Simulation summary

When Sr3Zn2Sn2 in C2/m is calculated with DFT-PBEsol, the electronic DOS in a window of about ±0.4 eV centered on the Fermi energy is 0.509 states/eV per atom.

When Pt5Nb4 in I4/mmm, tetragonal is calculated with DFT (r2SCAN), the formation energy from the elements is -0.5 eV atom⁻¹.

We ran hybrid DFT (HSE06) on a BiCuSr(11-20) slab in P-6m2, hexagonal (4.5 Å slab) and found that its ionization energy is 3.3 eV.

When AlGa4Sb5 in I-4, tetragonal is calculated with hybrid DFT (HSE06), the theoretical electronic band gap is 1.1 eV. In experiments on Al0.2Ga0.8Sb (alloy, F-43m), the band gap is 0.94 eV (300 K, cast ingot, p-type 8.6e17 to 2.8e18 cm-3, optical).

When Sb substituting for Se in Pb2SnS2Se in P-3m1 (1 in 4) is calculated with vdW-DF2, the theoretical gap between the highest occupied and lowest unoccupied levels is 0.000 eV.

When a Mg(Ag)⁰ center in Ag2Mg6Ba in P4/mmm, tetragonal (36-atom supercell, referenced to the pure elements) is calculated with r2SCAN+SOC (remark: doubtful: it includes the strain energy of another functional's geometry), the energy of formation is 0.5 eV.

We ran DFT (r2SCAN) on a Bi(P) center in AlCr6P in Pm-3, cubic (1 out of 4) and found that its lattice parameter a is 4.550 Å, its average bond length at the dopant site (12 nearest neighbors) is 2.676 Å and its relative change in mean atomic volume is 3.893 %.

We ran HSE03+SOC on Zr4Ta2C5 in C2/m and found that its theoretical electronic band gap is 0.0 eV.

We ran r2SCAN+rVV10 on FeNb17S18 in R3m, rhombohedral and found that its electronic DOS in a window of about ±0.4 eV centered on the Fermi energy is 0.533 states/eV per atom.

We ran rVV10 on AgSb2Te4 in R-3m and found that its formation energy from the elements is -0.1 eV atom⁻¹.

When AlPt4Sr2Ge3 in P-4m2, tetragonal is calculated with hybrid DFT (HSE06), the electronic DOS in a window of about ±0.4 eV centered on the Fermi energy is 0.432 states/eV per atom.

We ran DFT (r2SCAN) on a Va(H)⁰ center in portlandite (CaH2O2) (70-atom supercell, referenced to the pure elements) and found that its energy of formation is 3.0 eV.

We ran HSE12s on a (100) slab of Pd8MnV2 (thickness ≈ 13 Å, indices referred to the ordered cell, Ag substituted for the outermost Pd) (remark: doubtful) and found that its vacuum work function is 3.7 eV.

We ran hybrid DFT (HSE06) on AuRbCsP in P21/m, monoclinic and found that its theoretical widest band gap in the vicinity of the Fermi level is 1.382 eV and its theoretical gap between the highest occupied and lowest unoccupied levels is 1.382 eV.

We ran DFT-PBEsol on a neutral Te vacancy (site 3 of 4) in Ge8S3SeTe4 in P1 (32-atom cell) and found that its mean outward displacement of first-shell atoms from the defect site is -0.437 Å and its largest displacement of a host atom is 2.222 Å.

When an In3Zr(100) slab in I4/mmm, tetragonal (4.2 Å slab) is calculated with DFT (r2SCAN), the electronic DOS in a window of about ±0.2 eV centered on the Fermi energy is 0.784 states/eV per atom.

We ran r2SCAN+rVV10 on a (10-10)-oriented surface of heterogenite-3R (HCoO2) (8.2 Å slab) and found that its E_surf is 3.0 J m⁻².

When an In2Ti5Sb(100) slab in I4/mmm, tetragonal (10.4 Å slab) is calculated with hybrid DFT (HSE06) (remark: doubtful: it includes the strain energy of another functional's geometry), the E_surf is 1.5 J m⁻².

When I substituting for Se in Ag3NO3Se in R3c (1 in 4) is calculated with DFT (LDA) (remark: doubtful: it includes the strain energy of another functional's geometry), the ΔE_sub is 2.7 eV.

When a Si(i)⁰ center in Si3As4 in P-43m, cubic (supercell of 56 atoms) is calculated with optB86b-vdW, the theoretical widest band gap in the vicinity of the Fermi level is 0.221 eV and the theoretical gap between the highest occupied and lowest unoccupied levels is 0.000 eV.

We ran DFT (r2SCAN) on Al substituting for Ga in Ca2AuGa in Fm-3m (1 in 8) and found that its ΔE_sub is 0.6 eV.

We ran hybrid DFT (HSE06) on a La(Ba) center in BaH2Sn2O4 in P21/m, monoclinic (1 out of 4) (remark: doubtful: the moment doesn't fit the electron count, so bands are partly filled on this k-mesh) and found that its theoretical widest band gap in the vicinity of the Fermi level is 2.062 eV, its theoretical gap between the highest occupied and lowest unoccupied levels is 0.000 eV, its total magnetization of the cell is 0.750 μB and its max. atomic spin moment ms is 0.052 μB.

When a PtFeTa4(101) slab in P4/mcc, tetragonal (3.9 Å slab) is calculated with hybrid DFT (HSE06), the theoretical electronic band gap is 0.0 eV.

When a Va(Ca)⁰ center in Sn4PtRh3Ca2 in P-4m2, tetragonal (supercell of 30 atoms) is calculated with DFT-PBEsol, the electronic DOS in a window of about ±0.4 eV centered on the Fermi energy is 0.520 states/eV per atom.

We ran hybrid DFT (HSE06) on a S(O) center (site 3 of 3) in double perovskite TiZnLa2O6 (1 out of 24) and found that its lattice parameter a is 5.604 Å, its b-axis lattice constant is 5.755 Å, its c lattice constant is 9.727 Å, its average bond length at the dopant site (2 nearest neighbors) is 2.291 Å and its relative change in mean atomic volume is 3.543 %.

When VCdO3 in P-1, triclinic is calculated with r2SCAN+D3(BJ) (remark: doubtful), the bulk modulus is 55 GPa.

When a Ge(O) center in alpha-Ga2O3 (1 out of 24) is calculated with PBE0, the theoretical widest band gap in the vicinity of the Fermi level is 3.066 eV and the theoretical gap between the highest occupied and lowest unoccupied levels is 3.066 eV. When undoped Ga2O3 (α, corundum, R-3c) is measured, the band gap is 5.1 eV.

We ran DFT-PBEsol on a GaCuTi4N2(11-20) slab in P-6m2, hexagonal (5.9 Å slab) and found that its electronic DOS in a window of about ±0.2 eV centered on the Fermi energy is 0.721 states/eV per atom.

We ran hybrid DFT (HSE06) on a W(Zn) center in 2H-ZnS (1 out of 18) and found that its lattice parameter a is 3.840 Å, its c lattice constant is 6.287 Å, its average bond length at the dopant site (4 nearest neighbors) is 2.354 Å and its relative change in mean atomic volume is 0.457 %.

When a Va(O)⁰ center (next to 2 Ru) in Ru3TaBa4O12 in R-3m, rhombohedral (supercell of 40 atoms) is calculated with r2SCAN+D3(BJ), the electronic DOS in a window of about ±0.4 eV centered on the Fermi energy is 0.277 states/eV per atom, the electron spin polarization in an energy window around EF is -68.18 %, the total magnetization of the cell is 5.998 μB and the max. atomic spin moment ms is 1.115 μB.

When AgAuS2 in P21/c is calculated with hybrid DFT (HSE06) (remark: doubtful: the k-points may have missed a band edge, or a crossing of bands), the theoretical widest band gap in the vicinity of the Fermi level is 1.194 eV and the theoretical gap between the highest occupied and lowest unoccupied levels is 1.194 eV.

We ran HSE12 on TaCrMo4C4 in P2/m and found that its electronic DOS in a window of about ±0.4 eV centered on the Fermi energy is 0.327 states/eV per atom, its electron spin polarization in an energy window around EF is -1.15 %, its max. atomic spin moment ms is 2.570 μB and its energy of mixing ΔE_mix (reference states: TaMo2C2 and CrMo2C2, both in space group R-3m) is 9.951 meV/atom.